Simulation summary

1. Sr₃Ag₄Zn₄ (No. 71): r2SCAN plasma energy 4.68 eV, Fermi velocity v_F (rms) 6.30 ×10⁵ m/s, ρ·λ 15.4 ×10⁻¹⁶ Ω m², plasma frequency along the direction where it is lowest 4.45 eV, ω_p,max 5.10 eV, product of resistivity and electron mean free path along the most favourable axis 13.0 ×10⁻¹⁶ Ω m²
2. Eu₃Au₂ (No. 148): r2SCAN plasma energy 1.82 eV, Fermi velocity v_F (rms) 2.28 ×10⁵ m/s, ρ·λ 40.4 ×10⁻¹⁶ Ω m², plasma frequency along the direction where it is lowest 1.71 eV, ω_p,max 1.88 eV, product of resistivity and electron mean free path along the most favourable axis 40.2 ×10⁻¹⁶ Ω m²
3. MnFe₂Ru (No. 216): r2SCAN plasma energy 3.21 eV, Fermi velocity v_F (rms) 2.62 ×10⁵ m/s, ρ·λ 14.5 ×10⁻¹⁶ Ω m²
4. LaMg₄Pt (No. 51): r2SCAN plasma energy 3.34 eV, Fermi velocity v_F (rms) 3.74 ×10⁵ m/s, ρ·λ 18.1 ×10⁻¹⁶ Ω m², plasma frequency along the direction where it is lowest 2.79 eV, ω_p,max 4.05 eV, product of resistivity and electron mean free path along the most favourable axis 13.2 ×10⁻¹⁶ Ω m²
5. NpMn₂ (No. 227): r2SCAN plasma energy 2.87 eV, Fermi velocity v_F (rms) 2.40 ×10⁵ m/s, ρ·λ 17.8 ×10⁻¹⁶ Ω m², transport spin polarization 41 %
6. ZrRhPd2 (P4/mmm): r2SCAN plasma energy 4.37 eV, Fermi velocity v_F (rms) 4.02 ×10⁵ m/s, ρ·λ 12.0 ×10⁻¹⁶ Ω m², plasma frequency along the direction where it is lowest 4.11 eV, ω_p,max 4.85 eV, product of resistivity and electron mean free path along the most favourable axis 9.17 ×10⁻¹⁶ Ω m²
7. La₂GeSe (No. 15): r2SCAN+rVV10 plasma energy 1.16 eV, Fermi velocity v_F (rms) 2.95 ×10⁵ m/s, ρ·λ 117 ×10⁻¹⁶ Ω m², plasma frequency along the direction where it is lowest 1.02 eV, ω_p,max 1.26 eV, product of resistivity and electron mean free path along the most favourable axis 99.3 ×10⁻¹⁶ Ω m²
8. BaPtIn2Sn (I4mm): r2SCAN plasma energy 4.89 eV, Fermi velocity v_F (rms) 7.61 ×10⁵ m/s, ρ·λ 16.1 ×10⁻¹⁶ Ω m², plasma frequency along the direction where it is lowest 4.68 eV, ω_p,max 4.99 eV, product of resistivity and electron mean free path along the most favourable axis 15.0 ×10⁻¹⁶ Ω m²
9. Ni₃Ir₂B₂ (No. 12): r2SCAN plasma energy 4.00 eV, Fermi velocity v_F (rms) 2.85 ×10⁵ m/s, ρ·λ 10.0 ×10⁻¹⁶ Ω m², plasma frequency along the direction where it is lowest 3.32 eV, ω_p,max 4.37 eV, product of resistivity and electron mean free path along the most favourable axis 8.92 ×10⁻¹⁶ Ω m²
10. ScTaRu (No. 139): r2SCAN plasma energy 2.84 eV, Fermi velocity v_F (rms) 2.82 ×10⁵ m/s, ρ·λ 21.0 ×10⁻¹⁶ Ω m², plasma frequency along the direction where it is lowest 1.59 eV, ω_p,max 3.29 eV, product of resistivity and electron mean free path along the most favourable axis 16.3 ×10⁻¹⁶ Ω m²
11. BaMg2Ag2Ga2 (R-3m): r2SCAN plasma energy 4.66 eV, Fermi velocity v_F (rms) 5.83 ×10⁵ m/s, ρ·λ 15.1 ×10⁻¹⁶ Ω m², plasma frequency along the direction where it is lowest 2.91 eV, ω_p,max 5.32 eV, product of resistivity and electron mean free path along the most favourable axis 12.3 ×10⁻¹⁶ Ω m²
12. Y₁₂Co₆Te (No. 204): r2SCAN plasma energy 1.30 eV, Fermi velocity v_F (rms) 1.70 ×10⁵ m/s, ρ·λ 54.0 ×10⁻¹⁶ Ω m², transport spin polarization 80 %
13. Pd₄CuAs₂ (No. 123): r2SCAN plasma energy 5.01 eV, Fermi velocity v_F (rms) 4.36 ×10⁵ m/s, ρ·λ 9.81 ×10⁻¹⁶ Ω m², plasma frequency along the direction where it is lowest 4.82 eV, ω_p,max 5.37 eV, product of resistivity and electron mean free path along the most favourable axis 9.62 ×10⁻¹⁶ Ω m²
14. Ni₃CuBe₂ (No. 123): r2SCAN plasma energy 5.56 eV, Fermi velocity v_F (rms) 5.86 ×10⁵ m/s, ρ·λ 10.3 ×10⁻¹⁶ Ω m², plasma frequency along the direction where it is lowest 5.55 eV, ω_p,max 5.57 eV, product of resistivity and electron mean free path along the most favourable axis 9.09 ×10⁻¹⁶ Ω m²
15. Cr₃GaC (No. 221): r2SCAN plasma energy 3.05 eV, Fermi velocity v_F (rms) 3.28 ×10⁵ m/s, ρ·λ 17.6 ×10⁻¹⁶ Ω m², transport spin polarization -34 %
16. ScHfNiCu (F-43m): r2SCAN plasma energy 4.18 eV, Fermi velocity v_F (rms) 4.25 ×10⁵ m/s, ρ·λ 12.5 ×10⁻¹⁶ Ω m²